compound, space group, case, experimental value, theory, remark, result
TaTi2N3, "R32, #155", -, -, rSCAN, -, formation enthalpy -1.52 eV atom⁻¹
ordered MgTe0.75Se0.25, "P-43m, #215", -, -, PBE, -, formation enthalpy -0.96 eV atom⁻¹
RbBSe3, "P2_1/c, #14", -0.8% biaxial strain parallel to (100), -, PET-OMAD-S (machine-learned potential), -, E_strain 0.362 meV/atom; ⟨σ_∥⟩ (tension positive) -0.302 GPa
Mg6CdZnSe8, C2/m, -, -, MACE-MPA-0 (machine-learned potential), without LO-TO splitting, top zone-centre optical mode 284 cm⁻¹
SrCaHf2O6, "P4/mmm, #123", using the SrCaTi2O6 cell parameters, -, PW91, -, calculated band gap E_g 3.81 eV
SnSi5C6, "P3m1, #156", -3.6% biaxial strain parallel to (10-10), -, PBEsol, -, E_strain 47.73 meV/atom; ⟨σ_∥⟩ (tension positive) -19.73 GPa
Ni3S4, Fd-3m, +3% uniaxial strain along [111], -, r2SCAN, -, DOS near E_F (about ±0.4 eV) 0.587 states/eV per atom; E_strain 5.637 meV/atom; applied uniaxial stress (σ > 0 for tension) 4.123 GPa
La2YAl3O9, P4/mmm, -, -, r2SCAN, -, formation enthalpy -3.58 eV atom⁻¹
chalcopyrite CuInSe2, "I-42d, #122", +0.75% biaxial strain parallel to (001), "unstrained CuInSe2 (chalcopyrite, I-42d): a = 5.785, c = 11.57 Å (298 K), density 5.77 g/cm³", PBEsol, -, lattice constant a 5.805 angstrom; c-axis lattice parameter 11.48 angstrom; density 5.773 g/cm³; average nearest-neighbour interatomic distance 2.453 angstrom; shortest Se nearest-neighbour distance 2.397 angstrom; maximum first-shell Se–neighbour separation r_max 2.622 angstrom
PbZnS2, "P3m1, #156", -, -, PBE, -, reciprocal of the direction-averaged inverse hole effective mass 0.620 m_e
ordered Zn0.25Hg0.75Se, "P-43m, #215", -, -, r2SCAN, -, volume 27.7 A^3/atom
Nb3Mo3PtAl, "R3, #146", -, -, PBE, -, calculated band gap E_g 0.00 eV
cubic K2SnBr6, Fm-3m, -, K2SnBr6 (phase not stated): bulk modulus 12.5 GPa, PBE, -, incompressibility 11 GPa
PbO, -, "sheet, +2.4% uniaxial strain in its plane, at right angles to a shortest lattice vector", -, PBE, -, IP 4.68 eV
CdSn2O5, "Cmcm, #63", -, -, MACE-MPA-0 (machine-learned potential), without LO-TO splitting, top zone-centre optical mode 690 cm⁻¹
WMoS3Se, P3m1, "-4.5% uniaxial strain along [0001], other dimensions held", -, PBE+D3(BJ), without LO-TO splitting, top zone-centre optical mode 467 cm⁻¹